{"formula": "AgCNS", "sg": "R3m", "xc": "r2SCAN meta-GGA", "high-frequency dielectric constant ε_∞ (r2SCAN)": 3.36}